DFT results

Interstitial Y in 2H-YCuO2 (P63/mmc) was studied in r²SCAN with HSE06 band edges, where its no. of unpaired electrons for defect charge -3 equals 0.00.